{"compound": "Hf2NbSn", "space_group": "P4/mmm", "method": "rVV10", "density of states within about 0.2 eV of the Fermi level [states/eV per atom]": 0.713, "mean Fermi velocity [10⁵ m/s]": 3.861}
{"compound": "InGaY4N6", "space_group": "Cm", "method": "PET-OMat-S (machine-learned potential)", "energy of formation [eV/atom]": -1.10}
{"compound": "Ag2 Pb1 Se4 Zn1", "space_group": "No. 82", "method": "HSE", "calculated smallest direct gap [eV]": 0.225}
{"compound": "α-TiAu", "method": "HSE", "remark": "doubtful: it includes the strain energy of another functional's geometry", "energy of formation [eV/atom]": -0.44}
{"compound": "Ni2 Si3", "space_group": "No. 194", "system": "with the lattice vectors of Pt2Si3", "method": "r²SCAN", "density of states within about 0.2 eV of the Fermi level [states/eV per atom]": 0.337}
{"compound": "Cu1 W5", "space_group": "No. 123", "system": "with the lattice vectors of Nb5Cu", "method": "r²SCAN", "mean distance to the nearest neighbour [Å]": 2.792, "mean distance from the W site to its 14 nearest neighbours [Å]": 3.001}
{"compound": "As2 Ba1 Mg2 O8", "space_group": "No. 148", "system": "P = 3 GPa", "method": "r2SCAN+D4", "volume [Å³/atom]": 12.2}
{"compound": "ordered Sn0.4Ge0.6", "space_group": "No. 12", "method": "r²SCAN", "energy of formation [eV/atom]": 0.05}
{"compound": "Cd3 S1 Se2", "space_group": "No. 44", "method": "GGA-PBEsol", "calculated smallest direct gap [eV]": 0.607}
{"compound": "Al1 Pd1 Ti1", "space_group": "No. 194", "method": "EAM (force field)", "shear modulus (Hill average) [GPa]": 25.81, "Young's modulus (Hill average) [GPa]": 70.85, "elastic constant C11 [GPa]": 142.4, "elastic constant C12 [GPa]": 80.08, "elastic constant C13 [GPa]": 51.52, "elastic constant C33 [GPa]": 182.3}
{"compound": "C6 Nb5 Zr1", "space_group": "No. 123", "method": "GGA-PBEsol", "energy of formation [eV/atom]": -0.68}
{"compound": "Al1 In2 N4 Sc1", "space_group": "No. 65", "method": "TM", "volume [Å³/atom]": 11.4}